Task: estimate the r²SCAN result for interstitial bromine (Br_i) in tetragonal Sr4Ti3O10 [I4/mmm, no. 139].
Answer: lattice volume expansion due to a single bromine interstitial 30.3 Å3 and change in total magnetic moment of the cell on adding one Br atom 1 μB

Task: estimate the r²SCAN result for interstitial bromine (Br_i) in orthorhombic Ti2ZnN [Cmcm, no. 63] (remark: with one Zn atom pushed out of its site).
Answer: lattice volume expansion due to a single bromine interstitial 18.9 Å3

Task: estimate the r2SCAN+rVV10 result for interstitial bromine (Br_i) in tetragonal MgHg2Cd2Te5 [I-4m2, no. 119].
Answer: lattice volume expansion due to a single bromine interstitial 27.3 Å3 and change in total magnetic moment of the cell on adding one Br atom 0.00 μB

Q: What does r²SCAN give for interstitial bromine (Br_i) in rhombohedral Zr4MoC5 [R-3m, no. 166] (remark: with one C atom pushed out of its site)?
A: The lattice volume expansion due to a single bromine interstitial is 35.2 Å3.

Task: estimate the r2SCAN+rVV10 result for interstitial bromine (Br_i) in tetragonal Hg2Cd2ZnTe5 [I-4m2, no. 119].
Answer: lattice volume expansion due to a single bromine interstitial 24.4 Å3 and change in total magnetic moment of the cell on adding one Br atom 0.00 μB

Task: estimate the r²SCAN result for interstitial bromine (Br_i) in hexagonal iridium monoboride [P-6m2, no. 187].
Answer: lattice volume expansion due to a single bromine interstitial 39.6 Å3 and change in total magnetic moment of the cell on adding one Br atom 0.00 μB